First-principles data

hydroxylated α-cristobalite SiO2(101) with 4.9 single silanols per nm², etch step (*O)2SiF2 + CF2(g) → (*O)SiF2-CF2-*O (CF2 inserting into the Si-O back bond; once the site has reacted with 1 HF), 1.63 nm² surface cell / ωB97M-V//r²SCAN+rVV10 (remark: not checked against measurements) / E_ads before reaction (negative = bound): -0.34 eV / ΔE from the separated reactants to the product: -0.80 eV
Si(111) with every top Si atom bearing a single H, etch step (*Si)GeCl3 + Cl(g) → *Si• + GeCl4(g) (Cl• breaking the last Ge-Si back bond, from the Ge side), 1.15 nm² surface cell / HSE06-D3(BJ)//r²SCAN+rVV10 (remark: not checked against measurements; without the halogen atom's spin-orbit coupling) / E_ads before reaction (negative = bound): -0.24 eV / net reaction energy including product desorption, relative to the separated reactants: -0.66 eV